Formula & Symmetry & System & Functional & Remark & Bulk modulus [GPa] \\
\hline
hexagonal KLuO2 & P63/mmc, No. 194 & pressurized to 10 GPa & PBEsol+D3(BJ) & - & 146 \\
trigonal ordered Hg0.25Cd0.75Se0.5Te0.5 & P3m1, No. 156 & - & PBEsol & - & 46 \\
hexagonal NbIr2 & P6/mmm, No. 191 & - & BLYP & - & 260 \\
cubic NaBaZnSb & F-43m, No. 216 & - & PBEsol & - & 28 \\
tetragonal Li2BaCrO4 & I-42m, No. 121 & - & SevenNet-l3i5 (machine-learned potential) & - & 71 \\
tetragonal Ta2NiSi2 & P4/mbm, No. 127 & - & PBEsol & - & 218 \\
orthorhombic NiCo2Sn2 & Pmma, No. 51 & - & MACE-MPA-0 (machine-learned potential) & - & 150 \\
hexagonal Mg2PdAl & P63/mmc, No. 194 & - & HISS & - & 80 \\
orthorhombic Pd4Ag2Au3 & Immm, No. 71 & - & PET-MAD-S 1.6 (machine-learned potential) & - & 128 \\
rhombohedral Ti2Co3Zn & R-3m, No. 166 & - & SevenNet-l3i5 (machine-learned potential) & - & 191 \\
monoclinic CsAlTe2 & C2/c, No. 15 & - & PBEsol & - & 12 \\
monoclinic ZrAl6 & C2/m, No. 12 & - & PET-OMAD-S (machine-learned potential) & doubtful: the cell is unstable against strain in DFT & 70 \\
orthorhombic Cu3Ta13 & Amm2, No. 38 & - & PET-MAD-S 1.6 (machine-learned potential) & - & 168 \\
hexagonal ordered Hg0.5Zn0.5Se & P63mc, No. 186 & - & PET-OMat-S (machine-learned potential) & - & 47 \\
hexagonal Ga4SbN3 & P63mc, No. 186 & - & GFN1-xTB (tight binding) & - & 78 \\
tetragonal UGeS & I4/mmm, No. 139 & - & PBEsol & - & 111 \\